B3LYP-D4/C-PCM gives the 2nd TS of Si-O scission in SiO2 wet etching (etchant H2SO4, water solvent, cluster model SiF3-OSiH3) (3 further explicit waters, etchant at 1 mol/L, its parts already together, associative path; at this point: H transfer) an interatomic distance r(Si-O) for the bond to the departing group of 1.814 angstrom and an imaginary frequency magnitude of 225 cm⁻¹.

ωB97X-D3(BJ) gives the transition state of the gas-phase reaction Hf(CH3O)3Cp + Si(NH2)4 → Hf(CH3O)2(NH2)Cp + Si(NH2)3(OCH3) (singlet path, step 1 of 2; second reactant: a molecular model of an amino group; surface modeled: silicon nitride) (remark: another of the model's groups binds in the highest saddle, which may lie too low) a r_Si–O (bond formed during the reaction) of 1.96 angstrom and a Mayer bond order of the Si–O bond formed in the reaction of 0.54.

ωB97X-D3(BJ) gives the transition state for the gas-phase ligand-exchange reaction Si(OCH3)4 + Si2H6 → SiH(OCH3)3 + CH3OSiH2SiH3 (on the singlet surface) a Si···O separation in the bond undergoing cleavage of 1.74 angstrom, a Si–O Mayer BO (bond being broken) of 0.77, a Si···H separation in the bond undergoing cleavage of 1.62 angstrom, a Si–H Mayer BO (bond being broken) of 0.57, a r(Si–H) for the bond being formed of 1.76 angstrom and a MBO of the forming Si–H bond of 0.33.

B3LYP-D4/C-PCM predicts that the second transition state in the aqueous cleavage of the Si-O bond of Si(OSiH3)2(CH3)-OSiH3 (a cluster model of a low-k organosilicate) by HF with H3PO4 (3 further explicit waters, etchant at 1 mol/L, its parts already together, associative path; at this point: 2 H transfers) has an interatomic distance r(Si-O) for the bond to the departing group of 1.857 angstrom and an imaginary frequency magnitude of 515 cm⁻¹.

B3LYP-D4/C-PCM predicts that the second transition state in the aqueous cleavage of the Si-O bond of Si(CH3)(OCH3)(CH2OC(O)(C(CH3)(=CH2)))-OCH3 by acid hydrolysis with H3O⁺ (3 further explicit waters, etchant at 1 mol/L, associative path; at this point: Si-O breaks and H transfer) has an interatomic distance r(Si-O) for the bond to the departing group of 2.329 angstrom and an imaginary frequency magnitude of 145 cm⁻¹.

B3LYP-D4/C-PCM gives the second intermediate in the aqueous cleavage of the Si-O bond of Si(OH)3-OSi(OH)3 (a cluster model of SiO2) by water (helped by H2SO4) (3 further explicit waters, etchant at 1 mol/L, its parts already together, associative path; at this point: adduct) an interatomic distance r(Si-O) for the bond to the departing group of 1.961 angstrom.

B3LYP-D4/C-PCM predicts that the third transition state for Si–O bond cleavage in Si(OSiH3)2Cl-OSiH3 (SiO2 cluster model) by HF in water (3 further explicit waters, etchant at 1 mol/L, associative path; at this point: Si-O breaks) has an interatomic distance r(Si-O) for the bond to the departing group of 2.290 angstrom and an imaginary frequency magnitude of 142 cm⁻¹.

B3LYP-D4/C-PCM gives the first transition state in the aqueous cleavage of the Si-O bond of Si(OH)3-OPO(OH)2 (a cluster model of phosphosilicate glass) by HF with H3O⁺ (3 further explicit waters, etchant at 1 mol/L, its parts already together, associative path; at this point: Si-F forms and 2 H transfers) an interatomic distance r(Si-O) for the bond to the departing group of 1.656 angstrom, an imaginary frequency magnitude of 199 cm⁻¹, a bond-forming Si–F distance of 2.251 angstrom and an angle between the incoming and leaving groups at the reaction center of 81 degrees.

B3LYP-D4/C-PCM predicts that the first intermediate of Si–O bond scission in Si(OSiH3)2(OH)-OH (SiO2 cluster model) by HF in water (3 further explicit waters, etchant at 1 mol/L, associative path; at this point: adduct) has an interatomic distance r(Si-O) for the bond to the departing group of 1.686 angstrom, a new Si–F bond length of 1.746 angstrom and a ∠(new bond, bond to LG) of 90 degrees.

B3LYP-D4/C-PCM predicts that aqueous SiF3-OGe(OH)3 (before any attack on the bond shown by the dash) has an interatomic distance r(Si-O) for the bond to the departing group of 1.580 angstrom.

B3LYP-D4/C-PCM predicts that the third transition state in the aqueous cleavage of the Si-O bond of Si(OH)2(O⁻)-OSiH3 (a cluster model of SiO2 in an alkali) by HF with H3O⁺ (3 further explicit waters, etchant at 1 mol/L, its parts already together, associative path; at this point: Si-O breaks) has an interatomic distance r(Si-O) for the bond to the departing group of 2.184 angstrom and an imaginary frequency magnitude of 111 cm⁻¹.

B3LYP-D4/C-PCM gives the second transition state in the aqueous cleavage of the Si-O bond of SiF2-O in the ring SiF2O(SiH2O)4 (a cluster model of SiO2) by HF2⁻ (3 further explicit waters, etchant at 1 mol/L, associative path; at this point: Si-F forms and H transfer) an interatomic distance r(Si-O) for the bond to the departing group of 1.685 angstrom, an imaginary frequency magnitude of 161 cm⁻¹, a bond-forming Si–F distance of 2.280 angstrom and an angle between the incoming and leaving groups at the reaction center of 178 degrees.

B3LYP-D4/C-PCM predicts that the second intermediate in the aqueous cleavage of the Si-O bond of Si(OH)3-OAl(OH)3⁻ (a cluster model of a silicate of Al) by OH⁻ (3 further explicit waters, etchant at 1 mol/L, associative path; at this point: adduct) (remark: continuum solvation is poor at so high a charge) has an interatomic distance r(Si-O) for the bond to the departing group of 1.950 angstrom.

B3LYP-D4/C-PCM gives the second intermediate in the aqueous cleavage of the Si-O bond of Si(OH)3-OB(OH)3⁻ (a cluster model of borosilicate glass) by HF with H3O⁺ (3 further explicit waters, etchant at 1 mol/L, its parts already together, associative path; at this point: adduct) an interatomic distance r(Si-O) for the bond to the departing group of 1.616 angstrom, a new Si–F bond length of 1.725 angstrom and a ∠(new bond, bond to LG) of 96 degrees.

B3LYP-D4/C-PCM gives the third transition state in the aqueous cleavage of the Si-O bond of SiF3-OSi(OH)3 (a cluster model of SiO2) by water (helped by H2SO4) (3 further explicit waters, etchant at 1 mol/L, its parts already together, associative path; at this point: H transfer) an interatomic distance r(Si-O) for the bond to the departing group of 1.849 angstrom and an imaginary frequency magnitude of 456 cm⁻¹.

B3LYP-D4/C-PCM predicts that the second intermediate in the aqueous cleavage of the Si-O bond of Si(OH)3-OPO(OH)2 (a cluster model of phosphosilicate glass) by water (3 further explicit waters, in pure water, associative path; at this point: adduct) has an interatomic distance r(Si-O) for the bond to the departing group of 1.919 angstrom.

B3LYP-D4/C-PCM predicts that the first intermediate in the aqueous cleavage of the Si-O bond of Si(OSiH3)(OH)2-OSiH3 (a cluster model of SiO2) by acid hydrolysis with H3O⁺ (3 further explicit waters, etchant at 1 mol/L, associative path; at this point: adduct) has an interatomic distance r(Si-O) for the bond to the departing group of 1.699 angstrom.

B3LYP-D4/C-PCM gives the third transition state in the aqueous cleavage of the Si-O bond of Si(OH)F2-OH by HF with H3O⁺ (3 further explicit waters, etchant at 1 mol/L, its parts already together, associative path; at this point: Si-O breaks) an interatomic distance r(Si-O) for the bond to the departing group of 2.416 angstrom and an imaginary frequency magnitude of 96 cm⁻¹.

B3LYP-D4/C-PCM gives the first transition state in the aqueous cleavage of the Si-O bond of Si(OSiH3)F2-OSiH3 (a cluster model of SiO2) by HF with acetic acid (3 further explicit waters, etchant at 1 mol/L, its parts already together, associative path; at this point: Si-F forms) an interatomic distance r(Si-O) for the bond to the departing group of 1.615 angstrom, an imaginary frequency magnitude of 148 cm⁻¹, a bond-forming Si–F distance of 2.189 angstrom and an angle between the incoming and leaving groups at the reaction center of 83 degrees.

B3LYP-D4/C-PCM gives the fourth intermediate in the aqueous cleavage of the Si-O bond of Si(OH)3-OAl(OH)2(H2O) (a cluster model of a silicate of Al) by HF (3 further explicit waters, etchant at 1 mol/L, associative path; at this point: adduct) an interatomic distance r(Si-O) for the bond to the departing group of 1.812 angstrom, a new Si–F bond length of 1.717 angstrom and a ∠(new bond, bond to LG) of 177 degrees.

B3LYP-D4/C-PCM gives the second intermediate species formed when an aqueous H2F3⁻ ion breaks the silicon–oxygen bond of the SiO2 model compound SiF3-OSi(OH)3 (3 further explicit waters, etchant at 1 mol/L, associative path; at this point: adduct) an interatomic distance r(Si-O) for the bond to the departing group of 1.741 angstrom.

ωB97X-D3(BJ) gives the transition state for Si(OCH3)3(CH2CH2CH3) + SiF(OH)(OSiH3)2 → Si(OCH3)2(CH2CH2CH3)(OSiF(OSiH3)2) + CH3OH in the gas phase (singlet path; second reactant: a molecular model of a silanol beside a fluoride; surface modeled: silica) a Si···O separation in the bond undergoing cleavage of 1.81 angstrom, a Si–O Mayer BO (bond being broken) of 0.80, a H···O separation in the bond undergoing cleavage of 1.27 angstrom, a H–O Mayer BO (bond being broken) of 0.35, a r(Si–O) for the bond being formed of 1.97 angstrom and a MBO of the forming Si–O bond of 0.63.

B3LYP-D4/C-PCM gives the first transition state in the aqueous cleavage of the Si-O bond of Si(CH3)3-OSi(OH)3 (a cluster model of a silylated oxide or low-k film) by HF (3 further explicit waters, etchant at 1 mol/L, associative path; at this point: Si-F forms and 2 H transfers) an interatomic distance r(Si-O) for the bond to the departing group of 1.827 angstrom, an imaginary frequency magnitude of 303 cm⁻¹, a bond-forming Si–F distance of 2.043 angstrom and an angle between the incoming and leaving groups at the reaction center of 170 degrees.

B3LYP-D4/C-PCM gives the second transition state in the aqueous cleavage of the Si-O bond of Si(OH)3-OSO2OH (a cluster model of SiO2 in sulfuric acid) by water (helped by H3PO4) (3 further explicit waters, etchant at 1 mol/L, associative path; at this point: Si-O breaks and H transfer) an interatomic distance r(Si-O) for the bond to the departing group of 1.950 angstrom and an imaginary frequency magnitude of 442 cm⁻¹.

B3LYP-D4/C-PCM gives the second transition state in the aqueous cleavage of the Si-O bond of Si(CH=CH2)(OH)2-OSiH3 (a cluster model of a low-k film or a silane's monolayer) by water (helped by H3PO4) (3 further explicit waters, etchant at 1 mol/L, associative path; at this point: H transfer) an interatomic distance r(Si-O) for the bond to the departing group of 1.805 angstrom and an imaginary frequency magnitude of 498 cm⁻¹.

ωB97X-D3(BJ) predicts that the transition state of the gas-phase ligand exchange Pt(acac)2 + Si2H6 → PtH(acac) + CH3C(O)CHC(CH3)OSiH2SiH3 (singlet path, step 1 of 2; acac: acetylacetonate) has a r_Si–O (bond formed during the reaction) of 3.16 angstrom and a Mayer bond order of the Si–O bond formed in the reaction of 0.00.

B3LYP-D4/C-PCM gives the second intermediate in the aqueous cleavage of the Si-O bond of Si(OH)2-O in the ring Si(OH)2O(SiH2O) (a cluster model of strained SiO2) by acid hydrolysis with H3O⁺ (3 further explicit waters, etchant at 1 mol/L, associative path; at this point: adduct) an interatomic distance r(Si-O) for the bond to the departing group of 1.695 angstrom.

B3LYP-D4/C-PCM predicts that the first transition state in the aqueous cleavage of the Si-O bond of Si(OH)2F-OSi(OH)3 (a cluster model of SiO2) by HO2⁻ (keeping its O-O bond) (3 further explicit waters, etchant at 1 mol/L, associative path; at this point: Si-O forms) has an interatomic distance r(Si-O) for the bond to the departing group of 1.634 angstrom, an imaginary frequency magnitude of 155 cm⁻¹, a bond-forming Si–O distance of 2.372 angstrom and an angle between the incoming and leaving groups at the reaction center of 85 degrees.

B3LYP-D4/C-PCM predicts that the second intermediate in the aqueous cleavage of the Si-O bond of Si(OH)3-OGe(OH)3 (a cluster model of SiGe's oxide) by HF (3 further explicit waters, etchant at 1 mol/L, associative path; at this point: adduct) has an interatomic distance r(Si-O) for the bond to the departing group of 1.903 angstrom, a new Si–F bond length of 1.686 angstrom and a ∠(new bond, bond to LG) of 178 degrees.

B3LYP-D4/C-PCM gives the first intermediate in the aqueous cleavage of the Si-O bond of Si(OH)3-OB(OH)2 (a cluster model of borosilicate glass) by water (3 further explicit waters, in pure water, associative path; at this point: adduct) an interatomic distance r(Si-O) for the bond to the departing group of 1.717 angstrom.

ωB97X-D3(BJ) predicts that the transition state of the gas-phase silylation Rh(acac)(cod) + Si2H6 → Rh(SiH3)(cod) + SiH3OC(CH3)(CHC(CH3)(O)) (singlet path, step 2 of 2; acac: acetylacetonate, cod: 1,5-cyclooctadiene) has a r_Si–O (bond formed during the reaction) of 1.76 angstrom and a Mayer bond order of the Si–O bond formed in the reaction of 0.73.

B3LYP-D4/C-PCM gives the first intermediate in the aqueous cleavage of the Si-O bond of SiF2-O in the ring SiF2O(SiH2O)2 (a cluster model of strained SiO2) by F⁻ (3 further explicit waters, etchant at 1 mol/L, associative path; at this point: adduct) an interatomic distance r(Si-O) for the bond to the departing group of 1.683 angstrom.